AgBiSn2Se4 [R-3m] by r2SCAN+rVV10 -> total magnetic moment per atom 0.00 μB per atom
NiBe2Ge [I4/mmm] by r2SCAN meta-GGA -> volume per atom 10.6 Å3/atom